Computed values

According to optB88-vdW, an isolated sheet of S₈SnTi₃ [P-3m1] (1 layer) has an energy of cleavage of 0.4 J/m^2.